{"compound": "2H-WSe2", "space_group": "P63/mmc", "system": "vacancy of W next to interstitial H, 2H polytype, at the measured lattice, charge -1", "method": "r2SCAN", "remark": "the ground state's spin is unsure", "q_Bader(Se) for one atom 2.3 Å from the defect center [e]": -0.50, "mean Bader charge on 3 Se atoms at 2.4 Å from the defect centre [e]": -0.50, "mean Bader charge on 2 W atoms at 2.5 Å from the defect centre [e]": 1.20, "mean Bader charge on 4 Se atoms at 3.4 Å from the defect centre [e]": -0.51, "mean Bader charge on 2 W atoms at 3.4 Å from the defect centre [e]": 1.17, "mean Bader charge on 2 W atoms at 4.2 Å from the defect centre [e]": 1.17}
{"compound": "gas-phase reaction La(iPrCp)3 + H2O → La(iPrCp)2(OH) + iPrCpH", "method": "r2SCAN-D4//PBE0-D3(BJ)", "remark": "not checked against measurements", "reaction enthalpy at 298 K [kJ/mol]": 42.3}
{"compound": "H-covered Si(110)", "system": "reaction SiH4(g) + H* → SiH3* + H2(g) (exchange with a surface group; the molecule's Si atom gives one of its own H atoms to the leaving group, and takes the surface's) at a surface Si atom, 1.25 nm² cell", "method": "ωB97M-V//r2SCAN+rVV10 with a CCSD(T) cluster correction", "remark": "not checked against measurements", "surface reaction barrier from the adsorbed reactant, E_act [eV]": 2.54, "apparent activation energy (TS relative to the separated reactants) [eV]": 2.38, "reverse activation energy from the adsorbed products [eV]": 2.45, "overall energy barrier including desorption (largest rise from any state to a later one) [eV]": 2.54}
{"compound": "interstitial Cl in a non-crystalline In-Ga-Zn mixed oxide (In:Ga:Zn = 4:2:3 by moles of metal)", "system": "at a site where it rests at charge -1 as a chloride ion, with Cl bonded to Zn at 2.39 Å, In at 2.78 Å, In at 2.82 Å, Fermi level at the conduction band minimum, against ½Cl2", "method": "HSE06", "remark": "a learned potential made the glass; not checked against measurements; one site in one model", "formation energy at charge -1 [eV]": -1.29}
{"compound": "wurtzite AlN with Mg on 8.33% of the cation sites and Si on 8.33% of the cation sites", "system": "(0001) film at 0% biaxial strain, one quasi-random Al40Mg4Si4N48 cell, single domain", "method": "PBEsol", "remark": "not checked against measurements", "e33 piezoelectric coefficient [C/m2]": 1.57, "e31 piezoelectric coefficient [C/m2]": -0.63, "e15 piezoelectric coefficient [C/m2]": -0.35, "e31,f piezoelectric coefficient of a substrate-clamped film [C/m2]": -1.12}
{"compound": "polar orthorhombic (Pca21) Hf0.5Zr0.5O2 with Gd on 6.25% of the cation sites and compensating vacancies on 1.56% of the O sites", "system": "(001) film at 0% biaxial strain, one quasi-random Hf15Zr15Gd2O63 cell, uniform polarization reversal with oxygen crossing the cation planes, through Pbcm", "method": "PBEsol", "remark": "not checked against measurements", "polarization switching barrier [meV per formula unit]": 147.6, "energy of the switched state relative to the initial state, with the dopant sites unchanged [meV per formula unit]": 3.5, "spontaneous polarization P_s (half the switched charge along c) [μC/cm2]": 66.3}
{"compound": "amorphous In-Ga-Zn-O (In:Ga:Zn = 5:1:6)", "system": "O atom (bonded to 3 In and 1 Zn; 3.32 Å from the defect) at an O vacancy (charge +2; the missing O was bonded to 2 In and 1 Zn; nearest metals Zn at 2.1 Å, In at 2.4 Å, In at 2.4 Å, Zn at 3.0 Å and In at 3.3 Å)", "method": "r2SCAN", "remark": "not checked against measurements; a learned potential made the glass; includes a lasting rearrangement of the glass; without the cell's charged background, about 0.2 eV higher per unit of positive charge; with the core hole its sign may differ", "initial-state O 1s core-level binding energy shift relative to the O average in the defect-free film [eV]": 0.09, "initial-state O 1s core-level binding energy shift relative to the same atom in the defect-free structure [eV]": -0.06}
{"compound": "molybdenum", "space_group": "Im-3m, No. 229", "system": "under a constant hydrostatic pressure of 4 GPa, in tension along [100], other stresses relaxed, stress and strain counted from the hydrostatic state", "method": "PBEsol", "true tensile stress at 12.5% strain [GPa]": 31.1, "true tensile stress at 13.8% strain [GPa]": 30.4, "true tensile stress at 15% strain [GPa]": 28.8}